DFT results

formula & space group & case & method & remark & result \\
\hline
(110)-oriented Ni$_{4}$SiZn$_{3}$ surface & Im$\bar{3}$m & - & r²SCAN & on the NiZn side of (110), next to Ni & r²SCAN barrier height ΔE‡ for dissociating adsorbed H$_{2}$ 0.02 eV; H$_{2}$ dissociated-state energy with the fragments next to each other (r2SCAN meta-GGA) -1.00 eV \\
(010)-oriented BaGaLaO$_{4}$ surface & P2$_{1}$2$_{1}$2$_{1}$ & - & r²SCAN & - & E$_{surf}$ 1.08 J/m^2 \\
O$_{7}$SnTiY$_{2}$ & Imma & - & r2SCANh & - & calculated direct band gap 4.54 eV; bandgap calculated with spin–orbit coupling (SOC) 4.33 eV; calculated density 5.68 g/cm^3; E$_{hull}$ (compound itself excluded from the hull) 8 meV atom⁻¹ \\
MgHgSn2As4 & I-4 & start: HSE06 & GW (G₀W₀@HSE06) & - & calculated band-gap energy 0.56 eV \\
MnRh5Zn6 & Immm & - & r²SCAN & - & ΔH$_{f}$ -0.45 eV per atom \\
chalcopyrite CuInSe2 & I-42d & (110) surface & r²SCAN & on (110), O next to In, H to Se & r²SCAN barrier height ΔE‡ for dissociating adsorbed H$_{2}$O 1.07 eV; r²SCAN barrier height E$_{b}$ for dissociative chemisorption of gaseous H$_{2}$O 0.22 eV; H$_{2}$O dissociated-state energy with the fragments next to each other (r2SCAN meta-GGA) 0.06 eV; E$_{TS}$(H$_{2}$O dissociation, r²SCAN) 0.22 eV \\
Tb$_5$SiSe$_5$ & C2/m & neutral Vac$_{\mathrm{Se}}$ center, Se-rich & r2SCAN+rVV10 & - & defect formation enthalpy ΔH$_{f}$ 4.92 eV \\
(100)-oriented AlY$_{3}$ surface & Pm$\bar{3}$m & - & r²SCAN & on the Y side of (100), next to Y & r²SCAN barrier height ΔE‡ for dissociating adsorbed NH$_{3}$ 0.52 eV; NH$_{3}$ dissociated-state energy with the fragments next to each other (r2SCAN meta-GGA) -2.92 eV; E$_{TS}$(NH$_{3}$ dissociation, r²SCAN) -0.414 eV \\